Computed values

The (100) surface of LaNi2SnP [P4/nmm] (4.3 Å film) was studied in HSE (remark: doubtful: it includes the strain energy of another functional's geometry), where its surface energy equals 1.1 J/m².

the AuHfIn(110) surface [I4/mmm] (9.5 Å thick film) was studied in PET-OMat-S (machine-learned potential), where its surface energy equals 1.0 J/m².

Rb₂LiAlF₆ (11-20) [#164] (11.7 Å film) was studied in r²SCAN, where its surface energy equals 0.4 J/m².

Within r²SCAN, the Au$_{5}$HfZn$_{4}$(110) surface [P4/mmm] (8.8 Å thick film) is found to have a surface energy of 1.1 J/m².